Computed values

Crystal  Space group  Method  Energy of mixing from Ga2Se5 and Al2Se5 in the I4/m structure [meV/atom]
AlGaSe$_5$  I-4  AM05  1.370